Calculated properties

rVV10 gives a 2D form of Hf3Ti2Se10 (space group C2/m, #12) (1-layer-thick film) a CBM depth below vacuum of 5.4 eV.